Task: estimate the rVV10 result for a P-for-Te substitution (site 1 of 4) in WTiMo2Te8 (No. 187) (1 in 24).
Answer: N(E) within ~0.4 eV of EF 0.370 states/eV per atom